- orthorhombic SrYO(BO<sub>3</sub>) [#62], 600 K: DFT-r2SCAN phonon thermal conductivity along the a axis 1.7 W/(m·K), κ<sub>lat</sub> (b axis) 2.5 W/(m·K), lattice thermal conductivity along the c axis 1.7 W/(m·K)
- orthorhombic BaThBr<sub>6</sub> [#51], 300 K: r2SCAN+rVV10 phonon thermal conductivity along the a axis 1.3 W/(m·K)